First-principles data

crystal	symmetry	system	theory	result
rhombohedral yttrium oxyfluoride	-	selenium-on-fluorine substitution	DFT-HSE06	shortest Se–O separation, defect charge +5 1.72 angstrom; selenium displacement from the lattice site in the +5 charge state 2.24 angstrom; shortest Se–O separation, defect charge +1 1.86 angstrom; selenium displacement from the lattice site in the +1 charge state 0.68 angstrom; shortest Se–Y separation, defect charge -1 2.56 angstrom; selenium displacement from the lattice site in the -1 charge state 0.15 angstrom
ordered Hf<sub>0.5</sub>Zr<sub>0.5</sub>O<sub>2</sub>	No. 65	selenium-on-oxygen substitution, site 4j, neighbors 2 × Hf + 1 × Zr, mean distance 2.10 Å	DFT-HSE06	shortest Se–O separation, defect charge +6 1.66 angstrom; selenium displacement from the lattice site in the +6 charge state 1.74 angstrom; shortest Se–O separation, defect charge +4 1.74 angstrom; selenium displacement from the lattice site in the +4 charge state 1.67 angstrom; shortest Se–Zr separation, defect charge 0 2.50 angstrom; selenium displacement from the lattice site in the 0 charge state 0.70 angstrom